{"compound": "Cu thermal ALD process [CuI]3/O2/NH3 on Cu(111)", "system": "doses: 10 Pa for 2 s then 100 Pa for 10 s then 100 Pa for 10 s, with 5 s purges", "method": "a mean-field microkinetic model on RPBE//rev-vdW-DF2 (worse than guessing on published processes)", "remark": "this model missed its lab check; growth may be false or begin too cold, as the functionals may put it too far downhill; saturation is unsure, as dense layers rebuild the surface; unlimited, CVD-like growth from an endless supply of gas", "net Cu growth per cycle (400 °C) [atoms/nm²]": 8.6}